Calculated properties

a-SiO₂ slab with 4.1 surface OH per nm², reaction O-H* + Ru(tmm)(CO)3 → O-Ru(CO)3(tmm·H)* (Ru(tmm)(CO)3 = tricarbonyl(trimethylenemethane)ruthenium) at a full inhibitor layer of pivalic acid (bound by tBuCOOH + OH* → C5H9O2* + H2O; 2.8 per nm²), less one molecule per cell,, in-plane cell area 1.45 nm², pressure of the gas 10 Pa | transition-state theory on rev-vdW-DF2//r2SCAN+rVV10 (remark: not checked against measurements; an unconfirmed saddle; one patch of a glass that a learned potential made; the product can fall back, so it assumes a further step that takes 1 s; the slab has a lower form; with estimated vibrations) | log10 of the net rate per site in s⁻¹, ignoring competing reactions (150 °C) -12.5 | log10 of the net rate per site in s⁻¹, ignoring competing reactions (250 °C) -12.1 | log10 of the net rate per site in s⁻¹, ignoring competing reactions (350 °C) -12.5